transition-state theory on r2SCAN+rVV10 run on bare W(110) slab, reaction C2H3O2* → C2H3O* + O* at a full inhibitor layer of acetic acid (bound by AcOH → C2H3O2* + ½ H2; 7.4 per nm²), surface cell area 1.48 nm² (remark: this method missed its lab check on layers' densities and losses; the products may lie far above their lowest places) finished: log10 of the reverse rate constant in s⁻¹ (250 °C) = 11.8
transition-state theory on optB88-vdW//r2SCAN+rVV10 run on bare Mo(110) slab, reaction Mo(MeCp)(CO)2(NO) → O* + C8H7MoNO2* (Mo(MeCp)(CO)2(NO) = dicarbonyl(methylcyclopentadienyl)(nitrosyl)molybdenum) at a full inhibitor layer of acetic acid (bound by AcOH → C2H3O* + O* + ½ H2; 3.9 per nm²), less one molecule per cell,, cell footprint 1.54 nm², gas pressure set to 10 Pa (remark: not checked against measurements; an unconfirmed saddle; with estimated vibrations) finished: log10 of the reverse rate constant in s⁻¹ (250 °C) = -5.7, log10 of the reaction probability per collision (250 °C) = 0.0
transition-state theory on optB88-vdW//r2SCAN+rVV10 run on bare Co(0001) slab, reaction C6H6N* + H2 → aniline + H* at a full inhibitor layer of aniline (bound by aniline → C6H6N* + ½ H2; 2.0 per nm²), cell footprint 1.47 nm², gas pressure set to 10 Pa (remark: r2SCAN+rVV10 missed its lab check on layers' densities and losses) finished: log10 of the reverse rate constant in s⁻¹ (250 °C) = 3.7, Arrhenius activation energy of desorption of the gaseous product (250 °C) = 1.17 eV, log10 of the rate constant of desorption of the gaseous product in s⁻¹ (250 °C) = 7.3, log10 of the reaction probability per collision (250 °C) = -6.7
transition-state theory on rev-vdW-DF2//r2SCAN+rVV10 run on bare Ru(0001) slab, reaction Ru(EtCp)(NC4H4) → C11H12NRu* + H* (by C-H scission; Ru(EtCp)(NC4H4) = (ethylcyclopentadienyl)(pyrrolyl)ruthenium), cell footprint 1.01 nm², gas pressure set to 10 Pa (remark: this method missed its lab check on sticking probabilities; crowded by its periodic images; with estimated vibrations) finished: log10 of the reverse rate constant in s⁻¹ (250 °C) = 7.5, log10 of the reaction probability per collision (250 °C) = 0.0
transition-state theory on optB88-vdW//r2SCAN+rVV10 run on O-terminated TiN(111) with 1 ML O on the sites of the next N layer and H on 1/3 of the O atoms, reaction O-H* + MoO2Br2 → O-MoO2Br* + HBr, cell footprint 0.93 nm², gas pressure set to 10 Pa (remark: r2SCAN+rVV10 missed its lab check on sticking probabilities; a structure isn't fully relaxed; the path was followed in a higher electronic state) finished: log10 of the reverse rate constant in s⁻¹ (250 °C) = 10.0
transition-state theory on HSE06-D3(BJ)//r2SCAN+rVV10 run on amorphous HfO2 with 6.7 F per nm², reaction F* + BuSH → SBu* + HF (BuSH = butanethiol), 1.19 nm² cell, gas at 10 Pa (remark: r2SCAN+rVV10 missed its lab check on sticking probabilities; one patch of a glass that a learned potential made; other bonds change too; the slab has a lower form) finished: log10 of the reverse rate constant in s⁻¹ (250 °C) = 6.9
transition-state theory on HSE06-D3(BJ)//r2SCAN+rVV10 run on a-SiO2 (4.1 OH/nm²), reaction SiMe(NMe2)3 → SiC7H21N3(H)* (in which the surface's O-H bond parts, with what it took from the surface in brackets; SiMe(NMe2)3 = tris(dimethylamino)(methyl)silane), cell footprint 1.45 nm², gas pressure set to 10 Pa (remark: r2SCAN+rVV10 missed its lab check on sticking probabilities; one patch of a glass that a learned potential made; the reference surface relaxed to a lower form; the slab has a lower form) finished: log10 of the reverse rate constant in s⁻¹ (250 °C) = 9.7
transition-state theory on HSE06-D3(BJ)//r2SCAN+rVV10 run on NH2/OH/NH-terminated amorphous Si2N2O (1.7, 3.4 and 3.4 groups/nm², respectively), reaction O-H* + MoOCl4 → O-MoOCl3* + HCl, cell footprint 1.18 nm², gas pressure set to 10 Pa (remark: r2SCAN+rVV10 missed its lab check on sticking probabilities; its edge-sharing tetrahedra may be unusually reactive; one patch of a glass that a learned potential made; the adsorbed by-product has given its proton to another atom; the slab has a lower form) finished: log10 of the reverse rate constant in s⁻¹ (250 °C) = 7.7
transition-state theory on HSE06-D3(BJ)//r2SCAN+rVV10 run on bare a-Al2O3, reaction Ru(EtCp)2 → Ru(EtCp)* + EtCp* (Ru(EtCp)2 = bis(ethylcyclopentadienyl)ruthenium), cell footprint 1.11 nm², gas pressure set to 10 Pa (remark: r2SCAN+rVV10 missed its lab check on sticking probabilities; one patch of a glass that a learned potential made; the saddle covers only part of the step) finished: log10 of the reverse rate constant in s⁻¹ (250 °C) = 8.7
transition-state theory on r2SCAN+rVV10 run on bare Cu(111) slab, reaction BuNH2 → C4H10N* + H* (by C-H scission; BuNH2 = butylamine), cell footprint 0.88 nm², gas pressure set to 10 Pa (remark: this method missed its lab check on sticking probabilities; the product is barely a minimum) finished: log10 of the reverse rate constant in s⁻¹ (250 °C) = 12.5
transition-state theory on rev-vdW-DF2//r2SCAN+rVV10 run on bare TiSi2(001) in the C54 phase, reaction MoO2Cl2 → MoO2Cl* + Cl* at a full inhibitor layer of butanethiol (bound by BuSH → C4H9S* + H*; 5.1 per nm²), less one molecule per cell,, cell footprint 1.57 nm², gas pressure set to 10 Pa (remark: not checked against measurements; from a constrained structure, not a true saddle; other bonds change too; the slab has a lower form; with estimated vibrations) finished: log10 of the reverse rate constant in s⁻¹ (400 °C) = 12.4
transition-state theory on rev-vdW-DF2//r2SCAN+rVV10 run on hexagonal La2O3(0001) surface with a hydroxyl density of 10.0 OH/nm², reaction HfCl4 → HfCl3* + Cl*, cell footprint 1.20 nm², gas pressure set to 10 Pa (remark: this method missed its lab check on sticking probabilities; other bonds change too; the slab has a lower form; the surface has many forms, and lower ones may exist) finished: log10 of the reverse rate constant in s⁻¹ (250 °C) = 3.2
transition-state theory on r2SCAN+rVV10 run on NH2/NH-terminated amorphous Si3N4 (4.3 NH2/nm², 4.3 NH/nm²), reaction N-H* + Ru(EtCp)(dmpd) → N-Ru(EtCp)* + Hdmpd (Ru(EtCp)(dmpd) = (2,4-dimethylpentadienyl)(ethylcyclopentadienyl)ruthenium) at a full inhibitor layer of acetylacetone (enol) (bound by Hacac + NH2* → C5H7O2* + NH3; 3.4 per nm²), less one molecule per cell,, cell footprint 1.16 nm², gas pressure set to 10 Pa (remark: not checked against measurements; a higher saddle may lie on the way; from a constrained structure, not a true saddle; its edge-sharing tetrahedra may be unusually reactive; one patch of a glass that a learned potential made; the constraint may raise the top; the slab has a lower form; with estimated vibrations) finished: log10 of the reverse rate constant in s⁻¹ (250 °C) = 12.9, log10 of the reaction probability per collision (250 °C) = -25.1
transition-state theory on optB88-vdW//r2SCAN+rVV10 run on a-TiO2 (4.1 OH/nm²), reaction C2H3O2* + H2O → AcOH + OH* at a full inhibitor layer of acetic acid (bound by AcOH + OH* → C2H3O2* + H2O; 4.1 per nm²), cell footprint 1.46 nm², gas pressure set to 10 Pa (remark: r2SCAN+rVV10 missed its lab check on layers' densities and losses; one patch of a glass that a learned potential made) finished: log10 of the reverse rate constant in s⁻¹ (250 °C) = 12.7, Arrhenius activation energy of desorption of the gaseous product (250 °C) = 1.22 eV, log10 of the rate constant of desorption of the gaseous product in s⁻¹ (250 °C) = 5.8, log10 of the reaction probability per collision (250 °C) = -3.7
transition-state theory on rev-vdW-DF2//r2SCAN+rVV10 run on H-terminated 4H-SiC(0001) (one H per surface Si atom), reaction Si-H* + MoOCl4 → Si-Cl* + MoHOCl3, cell footprint 0.98 nm², gas pressure set to 10 Pa (remark: this method missed its lab check on sticking probabilities; on the hexagonally stacked one of this polytype's two terraces; with estimated vibrations) finished: log10 of the reverse rate constant in s⁻¹ (250 °C) = -7.0, log10 of the reaction probability per collision (250 °C) = -18.6